Task: estimate the r2SCAN shifted to the HSE06 gap result for Ag2CdSiSeS3 (space group Cm).
Answer: calculated onset–gap separation (E_onset − E_gap) 0.25 eV, direct absorption onset at α = 10 μm⁻¹ 3.46 eV, 589 nm absorption coefficient due to k-conserving transitions 0.97 per μm and ideal solar cell efficiency for a 0.5 μm thick absorber with direct absorption only 17.2 %